First-principles data

vapor-phase conversion of SiCl(CH2CH3)(CH3)2 and Zn(C2H5)2 into SiCl(CH2CH3)2(CH3) and Zn(C2H5)(CH3) by exchange of ligands by PBE0-D3(BJ)//ωB97X-D3(BJ) (remark: not checked against measurements) -> enthalpy of reaction at 298 K -10.1 kJ/mol
gas-phase reaction MoH2Cp2 + Si(OH)3(Si(OH)3) → MoH(Si(OH)3)Cp2 + SiH(OH)3, second reactant: a molecular model of an oxygen vacancy, which is an Si-Si bond; surface modeled: silica by r2SCAN-D4//ωB97X-D3(BJ) (remark: not checked against measurements) -> enthalpy of reaction at 298 K -43.9 kJ/mol
the gas-phase protolysis InF3 + HBr → InBrF2 + HF by PBE0-D3(BJ)//ωB97X-D3(BJ) -> enthalpy of reaction at 298 K -85.8 kJ/mol
vapor-phase conversion of GaF3 and SnCl4 into GaClF2 and SnCl3F by exchange of ligands by ωB97M-V//ωB97X-D3(BJ) (remark: not checked against measurements) -> enthalpy of reaction at 298 K -4.0 kJ/mol, Δ_rG(100 °C, 1 bar) -12.4 kJ/mol, Δ_rG(200 °C, 1 bar) -14.8 kJ/mol, Δ_rG(300 °C, 1 bar) -17.2 kJ/mol, Δ_rG(400 °C, 1 bar) -19.6 kJ/mol
vapor-phase conversion of Co(CH2CHCH2)(CO)3 and AlI3 into CoI(CO)3 and Al(CH2CHCH2)I2 by exchange of ligands by CCSD(T)//ωB97X-D3(BJ) (remark: not checked against measurements; a large T1 diagnostic) -> enthalpy of reaction at 298 K 101.9 kJ/mol
gas-phase formation of Ta(CH3)2Cl3 and CH4 from Ta(CH3)3Cl2 and HCl by protonolysis by CCSD(T)//ωB97X-D3(BJ) (remark: the same calculation in ωB97M-V missed its lab check on transition metals' reaction enthalpies) -> enthalpy of reaction at 298 K -154.6 kJ/mol
gas-phase ligand exchange MgCp2 + AlH3 → MgHCp + AlH2Cp by r2SCAN-D4//ωB97X-D3(BJ) (remark: not checked against measurements) -> enthalpy of reaction at 298 K 55.9 kJ/mol
the gas-phase protolysis Ir(MeCp)(cod) + N2H4 → Ir(NH2NH)(cod) + MeCpH, MeCpH: 1-methylcyclopentadiene, cod: 1,5-cyclooctadiene by ωB97M-V//ωB97X-D3(BJ) (remark: this method missed its lab check on transition metals' reaction enthalpies) -> enthalpy of reaction at 298 K 151.8 kJ/mol, Δ_rG(100 °C, 1 bar) 142.7 kJ/mol, Δ_rG(200 °C, 1 bar) 140.0 kJ/mol, Δ_rG(300 °C, 1 bar) 137.2 kJ/mol, Δ_rG(400 °C, 1 bar) 134.3 kJ/mol
gas-phase reaction between GaF3 and SiCl3 yielding GaF2 and SiCl3F by abstraction by CCSD(T)//ωB97X-D3(BJ) -> enthalpy of reaction at 298 K -127.1 kJ/mol
the gas-phase abstraction Ni(tmeda)Cl2 + OH → Ni(CH3N(CH2)CH2CH2N(CH3)CH3)Cl2 + H2O, tmeda: tetramethylethylenediamine by PW6B95-D3(BJ)//ωB97X-D3(BJ) (remark: the same calculation in ωB97M-V missed its lab check on transition metals' reaction enthalpies; spin-contaminated) -> enthalpy of reaction at 298 K -151.4 kJ/mol
gas-phase formation of VO(HCOO)Cl2 and HCl from VOCl3 and HCOOH by protonolysis by PW6B95-D3(BJ)//ωB97X-D3(BJ) (remark: the same calculation in ωB97M-V missed its lab check on transition metals' reaction enthalpies) -> enthalpy of reaction at 298 K 24.3 kJ/mol
gas-phase protolysis MoO2(acac)2 + H2O2 → MoO2(acac)(OOH) + Hacac, Hacac: acetylacetone (enol), acac: acetylacetonate by r2SCAN-D4//ωB97X-D3(BJ) (remark: the same calculation in ωB97M-V missed its lab check on transition metals' reaction enthalpies) -> enthalpy of reaction at 298 K 16.7 kJ/mol
gas-phase reaction between AlH(CH3)2 and CF3 yielding AlH(CH2)(CH3) and CHF3 by abstraction by CCSD(T)//ωB97X-D3(BJ) -> enthalpy of reaction at 298 K -39.1 kJ/mol
the gas-phase insertion RhH(CO)4 + SiF2 → Rh(SiHF2)(CO)4 by PBE0-D3(BJ)//ωB97X-D3(BJ) (remark: the same calculation in ωB97M-V missed its lab check on transition metals' reaction enthalpies) -> enthalpy of reaction at 298 K -194.6 kJ/mol
gas-phase protolysis Cu(iPr-amd) + H2O2 → Cu(OOH) + HiPr-amd, HiPr-amd: N,N'-diisopropylacetamidine, iPr-amd: N,N'-diisopropylacetamidinate by ωB97M-V//ωB97X-D3(BJ) (remark: this method missed its lab check on transition metals' reaction enthalpies) -> enthalpy of reaction at 298 K 44.7 kJ/mol, Δ_rG(100 °C, 1 bar) 33.9 kJ/mol, Δ_rG(200 °C, 1 bar) 30.6 kJ/mol, Δ_rG(300 °C, 1 bar) 27.3 kJ/mol, Δ_rG(400 °C, 1 bar) 23.9 kJ/mol
the gas-phase silylation Ti(CH3)Cl3 + Si2Cl6 → Ti(SiCl3)(CH3)Cl2 + SiCl4 by CCSD(T)//ωB97X-D3(BJ) (remark: not checked against measurements) -> enthalpy of reaction at 298 K 89.4 kJ/mol
gas-phase protolysis Ti(N(CH3)2)2Cl2 + CH3OH → Ti(N(CH3)2)2(CH3O)Cl + HCl by ωB97M-V//ωB97X-D3(BJ) (remark: this method missed its lab check on transition metals' reaction enthalpies) -> enthalpy of reaction at 298 K 16.0 kJ/mol, Δ_rG(100 °C, 1 bar) 23.0 kJ/mol, Δ_rG(200 °C, 1 bar) 25.4 kJ/mol, Δ_rG(300 °C, 1 bar) 27.8 kJ/mol, Δ_rG(400 °C, 1 bar) 30.2 kJ/mol
gas-phase protolysis Rh(EtCp)(cod) + HCOOH → Rh(HCOO)(cod) + EtCpH, EtCpH: 1-ethylcyclopentadiene, cod: 1,5-cyclooctadiene by ωB97M-V//ωB97X-D3(BJ) (remark: this method missed its lab check on transition metals' reaction enthalpies) -> enthalpy of reaction at 298 K 71.5 kJ/mol, Δ_rG(100 °C, 1 bar) 63.5 kJ/mol, Δ_rG(200 °C, 1 bar) 61.1 kJ/mol, Δ_rG(300 °C, 1 bar) 58.8 kJ/mol, Δ_rG(400 °C, 1 bar) 56.6 kJ/mol
gas-phase oxidative addition Rh(MeCp) + Cl2 → Rh(MeCp)Cl2 by ωB97M-V//ωB97X-D3(BJ) (remark: this method missed its lab check on transition metals' reaction enthalpies) -> enthalpy of reaction at 298 K -429.3 kJ/mol, Δ_rG(100 °C, 1 bar) -367.8 kJ/mol, Δ_rG(200 °C, 1 bar) -350.6 kJ/mol, Δ_rG(300 °C, 1 bar) -333.3 kJ/mol, Δ_rG(400 °C, 1 bar) -316.1 kJ/mol
gas-phase reaction Hf(CH3O)(MeCp)2(CH3) + Si(O)(OSiH3)2 → Hf(OSi(OSiH3)2(cyclo[C(CH3)CHCHCHCH]))(CH3O)(MeCp)(CH3), second reactant: a molecular model of a silanone, which is an Si=O; surface modeled: silica by r2SCAN-D4//ωB97X-D3(BJ) (remark: not checked against measurements) -> enthalpy of reaction at 298 K -240.9 kJ/mol
the gas-phase ligand exchange Ni(tmeda)Cl2 + Al(C2H5)3 → Ni(tmeda)(C2H5)Cl + Al(C2H5)2Cl, tmeda: tetramethylethylenediamine by PW6B95-D3(BJ)//ωB97X-D3(BJ) (remark: not checked against measurements; a ground state's spin is unsure) -> enthalpy of reaction at 298 K 21.6 kJ/mol
gas-phase reaction cyclo[C(CHCHO)CHCHCHCH] → cyclo[C(CHCO)CHCHCHCH] + H by rev-vdW-DF2//PBE0-D3(BJ) -> reaction enthalpy at 298 K 297.2 kJ/mol
gas-phase oxidative addition NbHCp2 + H2O → NbH2Cp2(OH) by r2SCAN-D4//ωB97X-D3(BJ) (remark: the same calculation in ωB97M-V missed its lab check on transition metals' reaction enthalpies) -> enthalpy of reaction at 298 K -94.8 kJ/mol
the gas-phase ligand exchange MoO2(acac)2 + BH3 → MoH(O)2(acac) + BH2OC(CH3)(CHC(CH3)(O)), acac: acetylacetonate by ωB97M-V//ωB97X-D3(BJ) (remark: not checked against measurements) -> enthalpy of reaction at 298 K -64.3 kJ/mol, Δ_rG(100 °C, 1 bar) -79.1 kJ/mol, Δ_rG(200 °C, 1 bar) -83.2 kJ/mol, Δ_rG(300 °C, 1 bar) -87.2 kJ/mol, Δ_rG(400 °C, 1 bar) -91.2 kJ/mol